Computed values

orthorhombic Pb$_{2}$HfSnO$_{6}$ (lead hafnium tin oxide) (Pmm2, No. 25)
functional: DFT (r2SCAN)
hole mass (harmonic mean over directions): 0.677 m_e

monoclinic ordered MoS$_{0.75}$Te$_{1.25}$ (Cm, No. 8), -3.6% uniaxial strain parallel to [010]
functional: rVV10
hole mass (harmonic mean over directions): 1.242 m_e
energy relative to the unstrained cell: 14.08 meV/atom
uniaxial stress, positive in tension: -5.454 GPa

orthorhombic ordered Mg$_{0.6}$Zn$_{0.4}$S (Immm, No. 71), uniaxial ε_[010] = -3%, ε$_{⊥}$ = 0
functional: DFT-PBEsol
remark: doubtful
hole mass (harmonic mean over directions): 0.683 m_e

Cs2RbInF6 (Fm-3m, cubic), -1.5% [111] uniaxial strain
functional: PBE+D3(BJ)
remark: doubtful
hole mass (harmonic mean over directions): 1.892 m_e